Computed values

Calculations on YScO3/La0.5Y0.5ScO3 on YScO3(001) with a dielectric-dependent hybrid + SOC yield a hole barrier from the first layer into the second layer of -0.041 eV, a calculated band gap of the first layer of 6.718 eV and a calculated band gap of the second layer of 6.356 eV.